| Crystal | Symmetry | Theory | Result |
|---|---|---|---|
| tetragonal V3WCr2 | P4/mmm | DFT-r2SCAN | NN V–Cr separation 2.56 angstrom; NN V–W separation 2.64 angstrom |
| monoclinic Sr4Mg3Ag2 | C2/m | DFT-r2SCAN | NN Mg–Ag separation 2.86 angstrom; NN Sr–Ag separation 3.30 angstrom |